{"formula": "adsorbate-free α-Al2O3(1-102)", "case": "ordered monolayer of the thiol C10H5F17S (R-SH → RS* + H*, R = 1H,1H,2H,2H-perfluorodecyl, H* on a surface anion)", "xc": "optB88-vdW on rev-vdW-DF2 geometries", "remark": "this kind of calculation missed its lab check", "optimal packing density among 2.05, 2.74 and 3.08 (lowest energy per molecule) [molecules/nm²]": 2.05}
{"formula": "bare NiAl(110)", "case": "ordered monolayer of the phosphonic acid C18H39O3P (R-PO(OH)2 → RPO3H* + ½ H2, R = octadecyl)", "xc": "optB88-vdW on rev-vdW-DF2 geometries", "remark": "this kind of calculation missed its lab check", "optimal packing density in terms of energy per molecule, comparing 3.46 and 4.33 [molecules/nm²]": 4.33}